Task: estimate the r²SCAN+rVV10 result for the reaction MoCl5 → MoCl4* + Cl* (dissociative adsorption) on clean Cu(111) (0.88 nm² cell) (remark: this method missed its lab check on barriers).
Answer: activation barrier from the adsorbed state 0.26 eV, E_TS relative to separated reactants -3.57 eV and activation energy of the reverse reaction 0.57 eV

Task: estimate the RPBE//r²SCAN+rVV10 result for the reaction O-H* + SiH2(NEt2)2 → O-SiH(NEt2)2* + H2 (first ligand exchange) on α-cristobalite SiO2(101) surface with 4.9 single silanol groups/nm² (1.63 nm² cell) (remark: r2SCAN+rVV10 missed its lab check on barriers).
Answer: E_a (from the adsorbed state) 1.47 eV, TS energy relative to isolated reactants 1.68 eV, reverse activation barrier E_a,r with respect to the adsorbed products 2.03 eV and overall barrier height including desorption, max(E_j − E_i) over all states i and later states j 1.68 eV

Task: estimate the ωB97M-V//r²SCAN+rVV10 result for the reaction O-H* + SiH3Me → O-SiH2Me* + H2 (SiH3Me = methylsilane) on amorphous Al2O3 surface with an OH density of 7.2 nm⁻² (1.11 nm² cell) (remark: r2SCAN+rVV10 missed its lab check on barriers; a higher saddle may lie on the way; includes a surface proton's move; one patch of a glass that a learned potential made; other bonds change too; the slab has a lower form).
Answer: E_a from the adsorbed state 0.99 eV

Q: What does r²SCAN+rVV10 give for the reaction In(CH3)3(g) → In(CH3)2* + CH3* (dissociative adsorption; In(CH3)2 goes to the N atom and CH3 to the Al atom) at two bonded surface atoms (bare Al and bare N) on clean AlN (10-10) (1.23 nm² cell) (remark: this method missed its lab check on barriers; a lower path may exist; no saddle was found)?
A: The ΔE‡ (from the start of the path) is 0.00 eV.